Calculated properties

orthorhombic Sc₃InO₆ (#73) by HSE06 -> volume 12.2 Å3/atom
cubic Rh₂NbGa (#225) by r2SCAN -> formation enthalpy -0.56 eV atom⁻¹
Sr3P2O (R-3c) by r2SCAN -> volumetric mass density 3.95 g/cc, energy above the convex hull of competing phases 107 meV per atom, E_coh 4.22 eV atom⁻¹
NH4InSeS (I212121) by r²SCAN+rVV10 -> magnetization M 0.00 μB per atom
γ-Fe by r2SCAN -> formation enthalpy 0.10 eV atom⁻¹
tetragonal CsAl₅Sb₄Te₂ (#119) by HSE06 -> calculated minimum direct energy gap 1.73 eV, calculated fundamental gap including spin–orbit effects 1.54 eV
tetragonal HfZrFe₄Si₂ (#123), (101)-oriented surface, without spin polarization by r2SCAN (remark: may be polar) -> surface energy 3.13 J/m2
La2Hf2O5S2 (I4/mmm) by HSE06 -> calculated minimum direct energy gap 3.28 eV, calculated fundamental gap including spin–orbit effects 3.21 eV